Calculated properties

vdW-DF-cx run on HBr phase III (space group Cmc21) finished: calculated smallest direct gap = 5.048 eV
B3LYP run on NaLaSe2 (space group P-3m1) finished: calculated smallest direct gap = 3.717 eV